crystal & functional & net moment [μB per atom] \\
\hline
half-Heusler ZrPdSn & r²SCAN+rVV10 & 0.00 \\